At the r2SCAN+U shifted to the HSE06 gap level, MgInVO4 (#76) shows a static refractive index n(0) of 1.93, an electronic contribution to the dielectric constant of 3.72, a RI at 589 nm of 1.98, a zero-frequency electronic birefringence Δn(0) of 0.046, a refractive-index anisotropy at 589 nm of 0.063 and an Abbe no. of 18. At the r2SCAN meta-GGA level, 193Ir Mössbauer spectroscopy of LiIrSb (#129) shows an Ir Mössbauer isomer shift with respect to iridium metal of -0.83 mm/s. According to HSE06 hybrid DFT, Fe2TiGe (#123) has a theoretical band gap of 0.00 eV. At the r2SCAN meta-GGA level, Ag5VS4F2 (#38) shows a 4d orbital population per Ag atom (occupied states) of 9.8, a DOS-weighted average of E − E_VBM over occupied Ag 4d states of -2.99 eV, a 3d orbital population per V atom (occupied states) of 3.5, a DOS-weighted average of E − E_VBM over occupied V 3d states of -2.64 eV, a 3p orbital population per S atom (occupied states) of 4.7 and a DOS-weighted average of E − E_VBM over occupied S 3p states of -3.27 eV. According to r2SCAN+rVV10, Fr2AgAmBr6 (Fm-3m) has an electron band mass of 3.30 mₑ. According to r2SCAN meta-GGA, PdGa12Al6 (#148) has a small-sphere absorption in water over the 400–700 nm range of 6.7 μm²/μm³ and a small-sphere absorption in water over the 700–1350 nm range of 1.8 μm²/μm³. According to r2SCAN meta-GGA, LaCu9Ag2 (#166) has a mean Bader charge on lanthanum atoms of 1.47 e, a mean Bader charge on copper atoms of -0.15 e and a mean Bader charge on silver atoms of -0.08 e. At the r2SCAN meta-GGA level, Ba3RhAu (#11) shows a ħω_p (intraband, unscreened) of 2.08 eV, a smallest principal Drude plasma energy ħω_p of 1.52 eV, a lowest plasmon excitation energy of 8.02 eV, an opaque-surface solar absorptance α_sol of 54 %, a daylight transmittance of a 10 nm film of 37 % and a bandwidth of hyperbolic dispersion of 0.00 eV. At the r2SCAN meta-GGA level, NaRaTiNbO6 (#216) shows a VB1–VB2 splitting of 0.00 eV. According to r2SCAN meta-GGA, Ba3Dy2O5Cl2 (#139) has a shear modulus of 34.7 GPa, an elastic modulus (E) of 89.8 GPa, a Poisson coefficient of 0.29, a mass per unit volume of 6.05 g/cc, a K of 70.7 GPa and a universal anisotropy index (5G_V/GR + KV/KR − 6) of 0.71. At the r2SCAN meta-GGA level, Y8CAs3S3 (#166) shows a real part of the relative permittivity at 633 nm of 4.2 and an optical dielectric constant (imaginary part, 633 nm) of 3.1. According to r2SCAN meta-GGA, YPd5S (P4/mmm) has a bulk modulus of 139 GPa.